Computed values

Crystal	Symmetry	Case	Functional	Nearest-neighbour Ga–O distance, charge state +1 [Å]	Gallium displacement from the lattice site in the +1 charge state [Å]	Nearest-neighbour Ga–O distance, charge state -1 [Å]	Gallium displacement from the lattice site in the -1 charge state [Å]
cubic SrTiO3	Pm-3m	Ga on Sr's site	HSE	1.94	1.08	2.66	0.14